- monoclinic Cl2O6Te2Zn3 (C2/m, no. 12): r2SCAN+rVV10 shifted to the HSE06 gap refractive index at 41° from [001] at a wavelength of 589 nm 1.88, refractive index along the b axis at 589 nm 1.98, index of refraction at 589 nm along a principal axis tilted 22° from a 2.02
- cubic francium thallium chloride FrTlCl3 (Fm-3m, no. 225): hybrid DFT (HSE06) calculated E_g 1.6 eV
- trigonal intermetallic Sc2Pd3In (P-3m1, no. 164): DFT (r2SCAN) mean atomic volume 18 Å³/atom
- tetragonal intermetallic Pd9Zn2Bi (P4/mmm, no. 123): DFT (r2SCAN) ⟨ε_2^inter⟩ (800–2500 nm) 46
- trigonal intermetallic BaSrMg2Sn2 (P-3m1, no. 164): DFT (r2SCAN) Ba 5p orbital occupancy per atom 6.0, Ba 5p-band center vs. E_F (occupied states) -14.18 eV, Sn 5s orbital occupancy per atom 1.7, Sn 5s-band center vs. E_F (occupied states) -7.31 eV, Sn 5p orbital occupancy per atom 4.4, Sn 5p-band center vs. E_F (occupied states) -1.79 eV
- C7H10N6O8 (C2/c): r2SCAN+rVV10 mean C Bader volume 4.5 Å³, mean H Bader volume 2.1 Å³, mean O Bader volume 15.8 Å³, mean N Bader volume 15.0 Å³
- Cr5Rh (P4/mmm): DFT (r2SCAN) formation energy per atom 0.0 eV per atom
- monoclinic bismuth magnesium oxide BiMg2O4 (C2/m, no. 12): DFT (r2SCAN) VLT (10 nm film) 88 %, spectral width of the indefinite-permittivity range 1.01 eV, ⟨ε_2^inter⟩ (800–2500 nm) 0.00
- tetragonal lanthanum gold nitride La4Au2N (I4/mmm, no. 139): DFT (r2SCAN) distance between the nearest lanthanum and nitrogen atoms 2.54 Å, distance between the nearest lanthanum and gold atoms 2.92 Å
- tetragonal intermetallic Ti5Ru4Ir (P4/mmm, no. 123), Ir-193 Mossbauer data: DFT (r2SCAN) isomer shift at Ir nuclei with respect to a metallic Ir absorber 1.32 mm/s
- monoclinic I4N2Rb5 (P2/m, no. 10): r2SCAN+rVV10 net magnetization 0.1 μB/atom
- orthorhombic potassium ruthenate(VI) (Pnma, no. 62): DFT (r2SCAN) mean atomic volume 18 Å³/atom
- monoclinic titanium tantalum carbide Ti3Ta2C4 (C2/m, no. 12): DFT (r2SCAN) mean Ti Bader volume 8.4 Å³, mean Ta Bader volume 14.8 Å³, mean C Bader volume 12.3 Å³
- tetragonal intermetallic CaIr2Zn4 (I4/mmm, no. 139): DFT (r2SCAN) spectral width of the indefinite-permittivity range 0.00 eV, ⟨ε_2^inter⟩ (800–2500 nm) 40
- triclinic lanthanum magnesium molybdenum oxide La2MgMoO6 (P-1, no. 2): r2SCAN+U electron effective mass at 2° from the a axis 1.7 m₀, b-axis electron effective mass 2.8 m₀
- cubic hafnium indium boride Hf3InB (Pm-3m, no. 221): DFT (r2SCAN) mean Hf Bader volume 16.4 Å³, mean In Bader volume 30.5 Å³, mean B Bader volume 16.5 Å³